DFT results

When Ag3La3Si2Ge (space group P-62m, No. 189) is calculated with r2SCAN, the energy of formation is -0.61 eV per atom.